First-principles data

* Li5In2Al3S10 (No. 21): r2SCAN+rVV10 density 2.67 g/cm³, energy above competing phases 3 meV/atom, cohesive energy 4.10 eV/atom